Q: What does r²SCAN+U give for LiCuMnCl6 (space group P42nm, #102)?
A: The energy of formation is -1.2 eV per atom.

Task: estimate the r²SCAN+rVV10 result for GaPBr (space group R-3m).
Answer: energy of formation -0.6 eV per atom

Task: estimate the r2SCAN result for Y4O (space group Pm-3m, #221).
Answer: energy of formation -1.1 eV per atom

Q: What does r2SCAN give for Ti2CrCoRh2Al2 (space group P-4m2, #115)?
A: The energy of formation is -0.7 eV per atom.

Task: estimate the r2SCAN result for MgIn2Sn (space group P4mm, #99).
Answer: energy of formation 0.0 eV per atom

Q: What does r²SCAN+rVV10 give for La6GeSb2Se3 (space group C2/m, #12)?
A: The energy of formation is -1.8 eV per atom.

Task: estimate the r2SCAN result for Ag6Au2Ga (space group C2/m, #12).
Answer: energy of formation 0.0 eV per atom

Task: estimate the r2SCAN result for Na3PbCe2S6 (space group C2/m, #12).
Answer: energy of formation -1.7 eV per atom

Task: estimate the r²SCAN+U result for Sr2CuPdO4 (space group P4/mmm, #123).
Answer: energy of formation -1.9 eV per atom

Task: estimate the r2SCAN result for Ca3C3S (space group P1).
Answer: energy of formation -0.8 eV per atom

Task: estimate the r2SCAN result for Pu2Pt2In (space group P4/mbm, #127).
Answer: energy of formation -1.0 eV per atom

Q: What does r²SCAN+rVV10 give for anti-Th3P4-type La4Bi3?
A: The energy of formation is -1.1 eV per atom.

Q: What does r²SCAN+rVV10 give for Fr3IF2 (space group Immm)?
A: The energy of formation is -2.4 eV per atom.

Q: What does r2SCAN give for SrLa4N5 (space group Immm, #71)?
A: The energy of formation is -1.3 eV per atom.

Q: What does r2SCAN give for LaSnF7 (space group P21, #4)?
A: The energy of formation is -3.5 eV per atom.

Task: estimate the r2SCAN result for Sr4Ag2In (space group R-3m, #166).
Answer: energy of formation -0.3 eV per atom

Task: estimate the r2SCAN result for CsSrNbO4 (space group P21/m, #11).
Answer: energy of formation -2.8 eV per atom

Q: What does r2SCAN give for Fe4Pd7Pt (space group P-1, #2)?
A: The energy of formation is -0.1 eV per atom.

Q: What does r2SCAN give for RbSO3F (space group Pnma, #62)?
A: The energy of formation is -2.0 eV per atom.

Q: What does r2SCAN give for Hf4C3S (space group P63/mmc)?
A: The energy of formation is -1.3 eV per atom.

Q: What does r2SCAN give for ScNi2Zn3 (space group P6/mmm, #191)?
A: The energy of formation is -0.4 eV per atom.

Q: What does r2SCAN give for LaAu2Al (space group Pnma, #62)?
A: The energy of formation is -0.8 eV per atom.

Task: estimate the r²SCAN+rVV10 result for Cs2Mg2Po3 (space group C2/m).
Answer: energy of formation -1.0 eV per atom

Q: What does r2SCAN give for Ce2AmO6 (space group P-3m1)?
A: The energy of formation is -3.5 eV per atom.